Calculated properties

crystal, space group, case, functional, remark, result
ReFeAl, I4mm, -, SevenNet-l3i5 (machine-learned potential), doubtful: it relaxed to a cell whose proportions differ from the given one's by over 8%; without LO-TO splitting, highest phonon wavenumber at q = 0 (without LO–TO splitting) 403 cm-1
SnGeCSi₅, "P222, #16", +1.5% uniaxial strain along [001], r²SCAN, -, density of states N(E) averaged over approximately EF ± 0.2 eV 0.109 states/eV per atom; elastic strain energy 1.763 meV atom⁻¹; longitudinal stress in uniaxial tension (+) or compression (−) 2.010 GPa
MoTi₂C, "Cmcm, #63", -, PET-OMat-S (machine-learned potential), -, frequency of the lowest Γ-point optical mode (negative values denote imaginary frequencies) 98.14 cm-1
BiGa2AlN4, Ama2, -, HSE, -, relative energy vs. I4̄ ordering 1.183 meV atom⁻¹
NaGeBiTe₃, "P3m1, #156", "+2% uniaxial strain along [0001], other dimensions held", GGA-PBEsol, -, calculated band-gap energy 0.86 eV
CrSn₂, "P6₂22, #180", +1.5% biaxial strain in the (0001) plane, v2-sregTM, -, density of states N(E) averaged over approximately EF ± 0.2 eV 0.633 states/eV per atom; spin polarisation near the Fermi level 0.93 %; maximum site-projected spin moment 2.984 μ_B
rock salt scandium monoselenide, -, -, TASK, -, density of states N(E) averaged over approximately EF ± 0.2 eV 0.590 states/eV per atom; mean Fermi velocity ⟨vF⟩ 6.850 10⁵ m/s
Y₂Sn₃, "Cmcm, #63", -, AM05, -, density of states N(E) averaged over approximately EF ± 0.2 eV 0.545 states/eV per atom